We ran transition-state theory on optB88-vdW//r²SCAN+rVV10 on the reaction [C4H11O3Si]* + Mo(CO)6 → [C4H11O3Si]Mo(CO)5* + CO at a full inhibitor layer of butyltrihydroxysilane (bound by Si(nBu)(OH)3 → SiC4H11O3* + ½ H2; 5.6 per nm²), less one molecule per cell, on bare (100) face of TiN (in-plane cell area 1.78 nm², pressure of the gas 10 Pa) (remark: not checked against measurements; a higher saddle may lie on the way; a structure isn't fully relaxed; from a constrained structure, not a true saddle; with estimated vibrations) and found that its log10(k_rev/s⁻¹) at 250 °C is 3.7 and its log10 of the reaction probability per surface collision at 250 °C is -27.7. We ran r²SCAN+rVV10 on the reaction Hf(MeCp)2Me(OMe) → Hf(MeCp)2(OMe)* + Me* (with one of the surface's OH pulled off it and onto the Hf in the product's settled form, so that the unit has no bond to the surface; Hf(MeCp)2Me(OMe) = methoxo(methyl)bis(methylcyclopentadienyl)hafnium) on amorphous InGaZnO4 with 6.9 OH per nm² (1.16 nm² cell) (remark: one patch of a glass that a learned potential made; the slab has a lower form) and found that its dTS(Hf–O) of the bond formed in the reaction is 2.18 Å, its dTS(C–Ga) of the bond formed in the reaction is 2.46 Å, its Hf–C separation at the saddle point for the bond that breaks is 2.46 Å and its lower bound on the imaginary frequency of the transition state is 104 1/cm. When the reaction [C4H9S]* + AlMe3 → Me* + [C4H9S]AlMe2* (AlMe3 = trimethylaluminium) at a full inhibitor layer of butanethiol (bound by BuSH → C4H9S* + ½ H2; 6.1 per nm²), less one molecule per cell, on clean (110) facet of W (1.48 nm² periodic slab model) is calculated with optB88-vdW//r²SCAN+rVV10 (remark: not checked against measurements; the reference layer relaxed to a lower form), the adsorbed-product state energy with respect to the isolated reactants is -0.27 eV. When HfCl4 adsorbed on a full inhibitor layer of benzoic acid (bound by PhCOOH + OH* → C7H5O2* + H2O; 5.0 per nm²), less one molecule per cell, on amorphous HfO2 film surface with an areal OH density of 6.7/nm² (1.19 nm² periodic slab model) is calculated with transition-state theory on r²SCAN+rVV10 (remark: not checked against measurements; one patch of a glass that a learned potential made; with estimated vibrations), the molecular desorption activation energy from the local Arrhenius slope at 250 °C is 0.41 eV, the log10 of the desorption prefactor of the molecularly adsorbed species in s⁻¹ at 250 °C is 16.5, the log10 of the molecular desorption rate constant in s⁻¹ at 150 °C is 11.5, the log10 of the molecular desorption rate constant in s⁻¹ at 250 °C is 12.5 and the log10 of the molecular desorption rate constant in s⁻¹ at 350 °C is 13.1. When dicarbonyl(cyclopentadienyl)cobalt adsorbed on a full inhibitor layer of aniline (bound by aniline → C6H6N* + ½ H2; 5.4 per nm²) on clean (111) facet of Cu (1.48 nm² periodic slab model) is calculated with transition-state theory on optB88-vdW//r²SCAN+rVV10 (remark: not checked against measurements; with estimated vibrations), the log10 of the molecular desorption rate constant in s⁻¹ at 150 °C is 12.2. When the reaction [C2H6N]* + HfCl4 → Cl* + [C2H6N]HfCl3 at a full inhibitor layer of bis(dimethylamino)dimethylsilane (bound by SiMe2(NMe2)2 → SiC4H12N* + C2H6N*; 1.3 per nm²) on bare cubic-phase TaN(100) with a distortion (1.54 nm² periodic slab model) is calculated with optB88-vdW//r²SCAN+rVV10 (remark: not checked against measurements; from a constrained structure, not a true saddle; its electronic state is in doubt; the ideal slab's distortion is peculiar to this cell; the true top may be higher), the energy of the transition state with respect to the separated reactants is -0.33 eV and the ΔE‡ (from the adsorbed state) is 1.20 eV. We ran transition-state theory on rev-vdW-DF2//r²SCAN+rVV10 on the reaction [C7H5O2]* + MoCl5 → Cl* + [C7H5O2]MoCl4* at a full inhibitor layer of benzoic acid (bound by PhCOOH → C7H5O2* + ½ H2; 2.0 per nm²) on clean (110) facet of Mo (in-plane cell area 1.54 nm², pressure of the gas 10 Pa) (remark: not checked against measurements; a higher saddle may lie on the way; no saddle was found; the product can fall back, so it assumes a further step that takes 1 s; the products lie above the transition state; with estimated vibrations) and found that its lg(r_net / s⁻¹) per site, competing pathways excluded, T = 250 °C is -3.8, its lg(r_net / s⁻¹) per site, competing pathways excluded, T = 400 °C is -3.5 and its lg(r_net / s⁻¹) per site, competing pathways excluded, T = 550 °C is -5.3. When bis(cyclopentadienyl)ruthenium adsorbed on Si-H-terminated α-cristobalite SiO2(101) (4.9 groups/nm²) (1.63 nm² periodic slab model) is calculated with transition-state theory on optB88-vdW//r²SCAN+rVV10 (remark: not checked against measurements), the molecular desorption activation energy from the local Arrhenius slope at 250 °C is 0.49 eV, the log10 of the molecular desorption rate constant in s⁻¹ at 150 °C is 10.4, the log10 of the molecular desorption rate constant in s⁻¹ at 250 °C is 11.6, the log10 of the molecular desorption rate constant in s⁻¹ at 350 °C is 12.3 and the log10 of the molecular desorption rate constant in s⁻¹ at 450 °C is 12.8. We ran transition-state theory on r²SCAN+rVV10 on the reaction C6H15O3Si* → C6H14O3Si + H* at a full inhibitor layer of trimethoxy(propyl)silane (bound by Si(nPr)(OMe)3 → SiC6H15O3* + ½ H2; 1.9 per nm²) on clean (0001) facet of Ru (1.57 nm² periodic slab model) (remark: this method missed its lab check on layers' densities and losses) and found that its decadic logarithm of the rate constant for release of the gaseous product from the surface in s⁻¹ at 250 °C is 1.1. We ran transition-state theory on ωB97M-V//r²SCAN+rVV10 on the reaction N-H* + Ru(EtCp)2 → N-Ru(EtCp)* + EtCpH (Ru(EtCp)2 = bis(ethylcyclopentadienyl)ruthenium) at a full inhibitor layer of (dimethylamino)trimethylsilane (bound by SiMe3(NMe2) + H* → SiC3H9* + C2H7N; 2.5 per nm²), less one molecule per cell, on NH2/OH/NH-terminated amorphous Si2N2O (1.7, 3.4 and 3.4 groups/nm², respectively) (in-plane cell area 1.18 nm², pressure of the gas 10 Pa) (remark: not checked against measurements; its edge-sharing tetrahedra may be unusually reactive; one patch of a glass that a learned potential made; the slab has a lower form; with estimated vibrations) and found that its lg(r_net / s⁻¹) per site, competing pathways excluded, T = 150 °C is -29.5, its lg(r_net / s⁻¹) per site, competing pathways excluded, T = 250 °C is -24.2 and its lg(r_net / s⁻¹) per site, competing pathways excluded, T = 350 °C is -20.5. We ran r²SCAN+rVV10 on the reaction N-H* + RuCp2 → N-Ru(C5H5)* + CpH (RuCp2 = bis(cyclopentadienyl)ruthenium) on β-Si3N4(0001) with 6.0 Cl and 6.0 NH per nm² (1.50 nm² cell) and found that its transition-state Bader charge of the reacting H atom is 0.38 e and its transition-state Bader charge of the reacting Ru atom is 0.73 e. When RuO4 adsorbed on hexagonal-phase La2O3(0001) hydroxylated to 10.0 OH groups/nm² (1.20 nm² periodic slab model) is calculated with transition-state theory on rev-vdW-DF2//r²SCAN+rVV10 (remark: not checked against measurements; an electron probably moves on adsorption; its electronic state is in doubt; the slab has a lower form; the surface has many forms, and lower ones may exist), the molecular desorption activation energy from the local Arrhenius slope at 250 °C is 0.72 eV, the log10 of the molecular desorption rate constant in s⁻¹ at 150 °C is 7.6, the log10 of the molecular desorption rate constant in s⁻¹ at 250 °C is 9.3, the log10 of the molecular desorption rate constant in s⁻¹ at 350 °C is 10.4 and the log10 of the molecular desorption rate constant in s⁻¹ at 450 °C is 11.1. When the reaction [C4H9O3P]H* + Hf(NMe2)4 → [C4H9O3P]Hf(NMe2)3* + HNMe2 (Hf(NMe2)4 = tetrakis(dimethylamido)hafnium) at a full inhibitor layer of butylphosphonic acid (bound by BuPO3H2 → PC4H10O3* + H*; 2.8 per nm²) on wurtzite-structure (B4) CoO(0001) with 5.7 bridging OH per nm², standing in for the native oxide of cobalt (in-plane cell area 1.40 nm², pressure of the gas 10 Pa) is calculated with transition-state theory on HSE06-D3(BJ)//r²SCAN+rVV10 (remark: not checked against measurements; an upper limit; with estimated vibrations), the log10 of the reaction probability per surface collision at 250 °C is 0.0. We ran r²SCAN+rVV10 on the reaction WOCl4 → WOCl3* + Cl* at a full inhibitor layer of aniline (bound by aniline + OH* → C6H6N* + H2O; 4.5 per nm²) on amorphous Al2O3 film surface with an areal OH density of 7.2/nm² (1.11 nm² periodic slab model) (remark: not checked against measurements; from a constrained structure, not a true saddle; one patch of a glass that a learned potential made; the slab has a lower form) and found that its energy of the transition state with respect to the separated reactants is 3.74 eV, its ΔE‡ (from the adsorbed state) is 4.25 eV and its transition-state energy difference between the inhibited and uninhibited surfaces (inhibited − uninhibited, each at its best site) is 4.90 eV. When the reaction MoCl5 → MoCl4* + Cl* at a full inhibitor layer of acetic acid (bound by AcOH + OH* → C2H3O2* + H2O; 3.4 per nm²), less one molecule per cell, on amorphous WO3, OH coverage 4.1 nm⁻² (native WOx model) (in-plane cell area 1.46 nm², pressure of the gas 10 Pa) is calculated with transition-state theory on r²SCAN+rVV10 (remark: not checked against measurements; a higher saddle may lie on the way; an unconfirmed saddle; one patch of a glass that a learned potential made; the product can fall back, so it assumes a further step that takes 1 s; with estimated vibrations), the lg(r_net / s⁻¹) per site, competing pathways excluded, T = 250 °C is -1.7, the lg(r_net / s⁻¹) per site, competing pathways excluded, T = 400 °C is -4.4 and the lg(r_net / s⁻¹) per site, competing pathways excluded, T = 550 °C is -6.0. We ran transition-state theory on optB88-vdW//r²SCAN+rVV10 on dicarbonyl(cyclopentadienyl)(ethyl)ruthenium adsorbed on native-oxide model for ruthenium consisting of a disordered RuO2 layer on Ru(0001) with 3.8 OH per square nanometre (1.57 nm² periodic slab model) (remark: not checked against measurements; its electronic state is in doubt; one patch of a glass that a learned potential made) and found that its molecular desorption activation energy from the local Arrhenius slope at 250 °C is 0.98 eV, its log10 of the molecular desorption rate constant in s⁻¹ at 150 °C is 6.4, its log10 of the molecular desorption rate constant in s⁻¹ at 250 °C is 8.7, its log10 of the molecular desorption rate constant in s⁻¹ at 350 °C is 10.2 and its log10 of the molecular desorption rate constant in s⁻¹ at 450 °C is 11.2.